Computed values

At the PBEsol level, a Br-for-Se substitution (next to 1 Cu and 2 Sc) in Ba1 Cu1 Sc1 Se3 (space group P21/m) (1 in 12) shows a substitutional energy of 0.40 eV.
At the vdW-DF-cx level, the (010) surface of Cs2 Na1 O4 V1 (space group P21/m) (12.3 Å film) shows a calculated VBM–CBM gap of 3.71 eV.
At the MACE-MPA-0+D3(BJ) (machine-learned potential) level, neutral antisite Ge on the Hf sublattice in hafnium germanate (HfGeO4) (space group P21212) (24-atom cell, from the pure elements) shows an E_form of 5.73 eV.
According to PBEsol, Ge1 Mg4 O8 Si1 (space group F-43m) has a hole effective mass (harmonic mean over directions) of 2.128 m₀, a G_VRH of 107.3 GPa, an E_VRH of 267.0 GPa, a ΔE_mix vs. Fd-3m Mg2SiO4 and Fd-3m Mg2GeO4 of 4.406 meV atom⁻¹, a Poisson's ratio (Hill) of 0.244 and a longitudinal sound velocity v_l (polycrystalline) of 8.948 km s⁻¹.
According to vdW-DF, Mo1 Nb2 S6 Se2 W1 (space group P1) (remark: doubtful: it includes the strain energy of another functional's geometry) has a ΔE_mix vs. Cm NbMoS3Se and Cm NbWS3Se of -0.826 meV atom⁻¹.
According to PET-OMat-S (machine-learned potential), Bi2 Pt1 Sr6 (space group P-62m) (remark: without LO-TO splitting) has a highest phonon wavenumber at q = 0 (without LO–TO splitting) of 140 cm-1.
According to PBEsol, neutral antisite Pd on the Ni sublattice in Ni1 Pd1 Sr1 Zn1 (space group R3m) (32-atom cell) has a D(E) averaged from about 0.4 eV below to about 0.4 eV above E_F of 0.489 states/eV per atom.
At the r2SCAN level, an Au-for-Hg substitution in mercury chromium selenide (HgCr2Se4) (space group I41/amd) (1 in 4) shows a D(E) averaged from about 0.4 eV below to about 0.4 eV above E_F of 0.213 states/eV per atom, a spin polarization near E_F of 47.94 %, a net magnetic moment of the simulation cell (spin only) of 23.19 μ_B and a maximum atom-resolved spin moment of 3.067 μ_B.
At the PBEsol level, the (001) surface of Bi1 Cu1 Mn1 Se3 (space group P21/m) (16.5 Å film) (remark: not the ground state) shows a surface energy per unit area of 0.41 J/m².
According to r2SCAN, neutral antisite Co on the Mg sublattice in C2 Co6 Ga1 Mg1 (space group Fm-3m) (40-atom cell) has an average outward displacement of the defect's nearest neighbors of -0.096 Å and a maximum change in position of a host atom of 0.096 Å.
According to HSE06, Nb substituting for Ti in Ti2CAs (space group R-3m) (1 in 14) (remark: doubtful: it includes the strain energy of another functional's geometry) has a substitutional energy of 0.48 eV.
At the PBEsol level, neutral antisite Hf on the Zr sublattice in Hf3 N6 Nb2 Zr1 (space group P-6m2) (48-atom cell) shows a D(E) averaged from about 0.4 eV below to about 0.4 eV above E_F of 0.334 states/eV per atom.